Computed values

compound  symmetry  case  theory  remark  V_rel [Å^3]
titanium monoaluminide  P4/mmm  bound P–vacancy pair, with the vacancy on the Al site,, P next to 8 Ti and 4 Al  r²SCAN  run without spin, though r2SCAN would give the crystal moments; rough, from a coarse k-mesh  -5.6